## gaseous GeH2FCl, name: chlorofluorogermane
binary-encounter-Bethe (BEB) theory on G0W0 levels//ωB97X-D3(BJ) results
remark: not checked against measurements
ionization rate constant Kiz for Maxwellian electrons at Te = 2 eV: 9e-17 m³/s
ionization rate constant Kiz for Maxwellian electrons at Te = 3 eV: 1e-15 m³/s
ionization rate constant Kiz for Maxwellian electrons at Te = 5 eV: 8.3e-15 m³/s
ionization rate constant Kiz for Maxwellian electrons at Te = 10 eV: 5e-14 m³/s

## gaseous Mn(CF3)(CO)4, name: tetracarbonyl(trifluoromethyl)manganese
binary-encounter-Bethe (BEB) theory on Hartree-Fock orbitals with an ωB97M-V threshold results
remark: not checked against measurements
ionization rate constant Kiz for Maxwellian electrons at Te = 2 eV: 1.7e-16 m³/s
ionization rate constant Kiz for Maxwellian electrons at Te = 3 eV: 1.4e-15 m³/s
ionization rate constant Kiz for Maxwellian electrons at Te = 5 eV: 1e-14 m³/s
ionization rate constant Kiz for Maxwellian electrons at Te = 10 eV: 7.3e-14 m³/s